r2SCAN gives Ga8O5(BO4)(BO3)3 in Cm a density of 4.35 g/cm3, an energy relative to competing phases of 31 meV atom⁻¹ and a cohesive energy of the solid of 5.51 eV atom⁻¹.
r2SCAN gives Y3GeS2 in P-3m1 a density of 4.89 g/cm3, an energy relative to competing phases of 64 meV atom⁻¹, a cohesive energy of the solid of 5.57 eV atom⁻¹ and a DOS(E_F) of 0.29 per eV per atom.
revTPSS gives Sc2MnCo3 in R-3m a density of 6.67 g/cm3 and a DOS(E_F) of 0.93 per eV per atom.
r2SCAN predicts that spinel trihafnium tetranitride has a density of 10.63 g/cm3, an energy relative to competing phases of 17 meV atom⁻¹ and a cohesive energy of the solid of 7.32 eV atom⁻¹. In experiments on Hf3N4 (cubic (c-Hf3N4), I-43d), the density is 13.06 g/cm³.
r²SCAN+rVV10 predicts that Bi4O4Se3 in Cm has a density of 8.81 g/cm3 and a cohesive energy of the solid of 3.66 eV atom⁻¹.
r²SCAN+rVV10 predicts that CaZnSn2As4 in I-4 has a density of 4.72 g/cm3, an energy relative to competing phases of 142 meV atom⁻¹ and a cohesive energy of the solid of 3.23 eV atom⁻¹.
r2SCAN predicts that LaRuSi3 in I4mm has a density of 5.95 g/cm3, an energy relative to competing phases of 5 meV atom⁻¹, a cohesive energy of the solid of 5.57 eV atom⁻¹ and a DOS(E_F) of 0.37 per eV per atom.
r2SCAN gives ordered Ga0.75Al0.25P in I-42m a density of 3.67 g/cm3, an energy relative to competing phases of 3 meV atom⁻¹ and a cohesive energy of the solid of 3.78 eV atom⁻¹.
r2SCAN gives Y5Zr3N8 in R-3m a density of 6.39 g/cm3, an energy relative to competing phases of 4 meV atom⁻¹, a cohesive energy of the solid of 6.72 eV atom⁻¹ and a DOS(E_F) of 0.21 per eV per atom.
r²SCAN+rVV10 predicts that melilite-type Na2ZnV2O7 has a density of 3.20 g/cm3, an energy relative to competing phases of 19 meV atom⁻¹ and a cohesive energy of the solid of 5.17 eV atom⁻¹.
r2SCAN gives SrZn2O3 in Cmc21 a density of 5.19 g/cm3, an energy relative to competing phases of 22 meV atom⁻¹ and a cohesive energy of the solid of 4.26 eV atom⁻¹.
r2SCAN gives AlB2-type CaGa2 a density of 4.35 g/cm3, an energy relative to competing phases of 20 meV atom⁻¹, a cohesive energy of the solid of 3.17 eV atom⁻¹ and a DOS(E_F) of 0.45 per eV per atom.
r²SCAN+rVV10 predicts that ZnBe3Se4 in P-43m has a density of 4.61 g/cm3, an energy relative to competing phases of 24 meV atom⁻¹ and a cohesive energy of the solid of 3.91 eV atom⁻¹.
r2SCAN gives BaCu2Al3 in P6/mmm a density of 4.98 g/cm3, an energy relative to competing phases of 96 meV atom⁻¹, a cohesive energy of the solid of 3.67 eV atom⁻¹ and a DOS(E_F) of 0.33 per eV per atom.
r²SCAN+rVV10 predicts that Ba3Zn2Sb4 in C2/m has a density of 5.75 g/cm3, an energy relative to competing phases of 10 meV atom⁻¹, a cohesive energy of the solid of 3.28 eV atom⁻¹ and a DOS(E_F) of 0.10 per eV per atom.
r2SCAN gives Fe13Pt3 in Amm2 a density of 10.76 g/cm3, an energy relative to competing phases of 33 meV atom⁻¹, a cohesive energy of the solid of 4.99 eV atom⁻¹ and a DOS(E_F) of 0.53 per eV per atom.